Q: What does r2SCANh give for ZrPdSn [F-43m]?
A: The calculated band gap is 0.89 eV.

When MgSiO3 (enstatite, Pbca) is measured, the band gap is 8.8 eV (300 K, normal-incidence specular reflectance).
Q: What does DD-RSH-CAM give for protoenstatite (MgSiO3)?
A: The calculated band gap is 9.12 eV.